- Pd8Si2S (space group C2/m, no. 12), (1 1 0) surface plane, 7.6 Å thick film: PBEsol (remark: doubtful: the cells may differ in a second way, such as a distortion that only some of them made, so their differences needn't come from the stated change) electronic DOS in a window of about ±0.2 eV centered on the Fermi energy 0.481 states/eV per atom